Computed values

1. Si-terminated bare CoSi2(111) surface (outermost trilayer Si-Co-Si), surface Co atom (bonded to 7 Si, and to Si of the adsorbate; 0.4 Å below the adsorbate-free surface's top heavy atom) beside reacted SiHMe3 (split into C3H9Si (on Co) and H (on Co and Si)), θ = 0.91 nm⁻²: r2SCAN ΔSCF on r2SCAN+rVV10 geometries (remark: its lab check passed, but had no case like this; its calibration, in a metal, may not carry over; other products may be lower) core-level Co 2p3/2 binding energy (from the Fermi level, calibrated to one measured line) 778.51 eV
2. MgO in Fm-3m, Nb on Mg's site: DD-RSH-CAM (remark: less sure for a partly filled d or f shell; the host's gap may be too wide) transition level above valence band (+3/+2) 3.79 eV, transition level below conduction band (+3/+2) 4.73 eV, transition level above valence band (+2/+1) 4.88 eV, transition level below conduction band (+2/+1) 3.65 eV, transition level above valence band (+1/0) 5.96 eV, transition level below conduction band (+1/0) 2.57 eV
3. a rearranged form of hydroxylated hexagonal La2O3(0001), with OH, after adsorbing 1.7 HCl per nm², 1.20 nm² cell: r2SCAN+rVV10 (remark: a rebuilt layer, which a real surface needn't reach) number of broken back bonds in the cell 6
4. gaseous SbO2, name: antimony dioxide: ωB97X-D3(BJ) harmonic wavenumber (mode 1 of 3 in ascending order) 176 cm-1, harmonic wavenumber (mode 2 of 3 in ascending order) 572 cm-1, harmonic wavenumber (mode 3 of 3 in ascending order) 919 cm-1
5. α-quartz SiO2 in P3221, interstitial Cu: DD-RSH-CAM (remark: a lower state may be missing; this method missed its lab check) highest stable charge 2 e, lowest stable charge -1 e
6. aqueous conversion of [Cd(HO2)3(H2O)2]⁻ (distorted trigonal bipyramidal, singlet, ligand bound by 3 O, protonated at O ×3) to [Cd(HO2)3(H2O)]⁻ (tetrahedral, singlet, ligand bound by 3 O, protonated at O ×3), balanced by liquid water; ligand, in any protonation state: peroxide: ωB97M-V/SMD//B3LYP-D4 with no outer waters (remark: not checked against measurements) standard Gibbs energy change at 25 °C 1.1 kJ/mol
7. gas-phase dissociation MnMe(CO) → MnMe + CO: ωB97M-V//ωB97X-D3(BJ) (remark: not checked against measurements; a structure keeps a stray imaginary mode; a ground state's spin is unsure) bond dissociation energy at 0 K 0.74 eV
8. aqueous ligand substitution [MoF5(H2O)] + F⁻ → [MoF6]⁻ + H2O: r2SCAN-D4/SMD//B3LYP-D4 with 12 explicit outer waters (remark: the same calculation in ωB97M-V/SMD missed its lab check; the method's mean absolute error on like measurements is 1.9 log units) log10 of the binding constant at 25 °C -0.4
9. I/HfSi(210) (atomic adlayer, Si-terminated substrate, b < c < a), supercell area of 1.07 nm²: r2SCAN+rVV10//rev-vdW-DF2 (remark: not checked against measurements) mean formation energy per adsorbate (0.9 per nm², against I2(g)) -1.94 eV, mean formation energy per adsorbate (1.9 per nm², against I2(g)) -1.94 eV, mean formation energy per adsorbate (2.8 per nm², against I2(g)) -1.92 eV, mean formation energy per adsorbate (3.7 per nm², against I2(g)) -1.93 eV, mean formation energy per adsorbate (4.7 per nm², against I2(g)) -1.85 eV, mean formation energy per adsorbate (5.6 per nm², against I2(g)) -1.80 eV
10. amorphous In-Ga-Zn oxide (In:Ga:Zn = 1:3:2), Ga atom (bonded to 4 O; to 5 O without the defect; 2.50 Å from the defect) at interstitial H (charge -1; as H on metal; nearest metals Zn at 1.7 Å, Zn at 2.1 Å, Ga at 2.5 Å, In at 3.2 Å and Zn at 3.4 Å): r2SCAN meta-GGA (remark: not checked against measurements; a learned potential made the glass; usually not the lowest form at this charge; without the cell's charged background, about 0.2 eV higher per unit of positive charge; with the core hole its sign may differ) initial-state Ga 1s binding-energy shift (relative to its element's mean in the defect-free film) 0.16 eV, initial-state Ga 1s binding-energy shift (relative to the same atom without the defect) 0.06 eV
11. gallium zinc oxide (amorphous, 2 Ga per 1 Zn), O atom (bonded to 2 Ga and 1 Zn; 3.71 Å from the defect) at interstitial H (charge -1; as a hydroxyl; nearest metals Ga at 2.4 Å, Ga at 2.4 Å, Ga at 2.5 Å, Ga at 2.5 Å and Ga at 2.6 Å): LAK on r2SCAN geometries (remark: such values missed their lab check; a learned potential made the glass; metals trap two of the electrons, and in HSE06 such forms are almost never as stable as charge +1) quadrupole coupling C_Q of ¹⁷O 3.97 MHz
12. wurtzite CoO(0001) with 5.7 bridging OH per nm² (a model of native cobalt oxide), reaction O-H* + RuCp2 → O-Ru(C5H5)* + CpH (RuCp2 = bis(cyclopentadienyl)ruthenium), surface cell area 1.40 nm²: r2SCAN+rVV10 (remark: not checked against measurements) reaction energy (from the separated reactants to the adsorbed products) 0.32 eV, reaction energy (from the separated reactants to the separated products) 1.48 eV, reaction energy (from the separated reactants to the separated products, with the surface annealed) 1.33 eV, desorption energy of the gaseous product 1.16 eV